Simulation summary

According to DSH, Na4SeO5 (I4) (on the lattice of Na4TeO5) has a calculated band gap of 5.94 eV.
At the HSE12s level, Ag1 Br2 Cs1 (P4/nmm) shows an effective mass of electrons of 0.30 m_0.
At the SevenNet-0 (machine-learned potential) level, Ge3 In4 Sr1 (P4/mmm) (remark: without LO-TO splitting) shows a highest-frequency Γ mode without LO–TO splitting of 165 cm-1.
At the HSE06+D3(BJ) level, C₄H₈Cl₂N₈Zn (P2₁/c) shows a calculated min. direct gap of 5.918 eV.
At the HSE06 level, Na2 Se4 Sn1 Zn1 (I4̄2m) (at a pressure of 1 GPa) shows a lattice constant a of 7.599 Å, a unit cell dimension c of 6.546 Å, a volumetric mass density of 4.797 g cm⁻³, a ⟨d_NN⟩ of 2.690 Å, a distance from tin to the closest atom in its first coordination shell of 2.530 Å and a distance from tin to the furthest atom in its first coordination sphere of 2.530 Å.
At the HSE06+D3 level, CH₃N₃O₂S (P1̄) shows a calculated band gap of 5.74 eV.
According to LDA, Al4 As1 N2 Sb1 (P4̄m2) (in the Ga₄N₂AsSb lattice) has a DOS within ~0.2 eV of E_F of 0.232 states/eV per atom.
According to PBEsol, Bi1 In1 Ni3 Pd1 (P6̄m2) (remark: doubtful: the cell is unstable against strain in DFT) has a C11 of 115.8 GPa, a C12 of 234.0 GPa, a C13 of 68.50 GPa, a C33 of 263.2 GPa and a C44 of 9.85 GPa.